reaction Al(acac)(CH3)* → Al(acac)* + CH3* on Al-terminated θ-CuAl2(001) precovered with 10.9 O per nm², 1.46 nm² cell, acac: acetylacetonate by harmonic transition-state theory on RPBE//rev-vdW-DF2 (remark: the surface itself rearranges; the layer rearranges into a lower form than its reference; an adsorbed state may be short-lived; the layer has a lower arrangement that the search missed; the barrier may be too high, as the path starts above the reactants' lowest state; counts from the reactant's rearranged layer; the top may be too high, as its layer is in a higher form than the reactant's; may include a further rebuilding of the surface; the path may rise further; only an estimate, as no saddle converged) → log10 of the backward rate constant in s⁻¹ (300 °C, per site at unit coverages) -20.0